DFT results

We ran HISS on an As vacancy near the interface of Al2O3 on As-terminated GaAs(001) (6.5 Å into the GaAs from interface 1, the upper As-terminated (001) face of GaAs against Al2O3, at a site bonded to 4 Ga, Fermi level at the VBM of GaAs, against grey As) (remark: one site in one model; not checked against measurements) and found that its formation energy (charge +3) is 3.02 eV, its formation energy (charge +2) is 3.26 eV, its formation energy (charge +1) is 3.14 eV and its formation energy (charge 0) is 4.14 eV.